Simulation summary

Formula; System; Functional; Remark; Result
CoSi2 thermal ALD recipe (substrate: Co/Si-terminated CoSi2(110), pulse order: Co(acac)3, SiHCl3, H2); doses: 10 Pa for 2 s then 100 Pa for 10 s then 100 Pa for 10 s, with 5 s purges, acac: acetylacetonate; a mean-field microkinetic model on r2SCAN+rVV10//rev-vdW-DF2 (worse than guessing on published processes); "this model missed its lab check; the model has no sink for the precursor's carbon, so any that stays limits growth; some by-products' volatility is assumed; saturation is unsure, as dense layers rebuild the surface; no growth of CoSi2, with solid SiO2 favoured; that may be false, as this functional puts deposition too far uphill; not yet steady"; "net Co growth per cycle (300 °C) 0.00 atoms/nm²; net Si growth per cycle (300 °C) 0.0085 atoms/nm²"
Co(tmeda)Cl2/SiH4 thermal ALD of Co on Co(0001); doses: 10 Pa for 2 s then 100 Pa for 10 s, with 5 s purges, tmeda: tetramethylethylenediamine; a mean-field microkinetic model on RPBE//rev-vdW-DF2 (worse than guessing on published processes); "this model missed its lab check; the model has no sink for the precursor's carbon, so any that stays limits growth; some by-products' volatility is assumed; saturation is unsure, as dense layers rebuild the surface; self-limited growth, with solid C favoured; not yet steady"; net Co growth per cycle (400 °C) 6.5 atoms/nm²